Computed values

r²SCAN run on palladium monosilicide (PdSi) (Pnma, no. 62), rearranged defect that replaces one Si with C (remark: not checked against measurements) finished: formation energy relative to that of interstitial C next to a vacancy of Si = -0.97 eV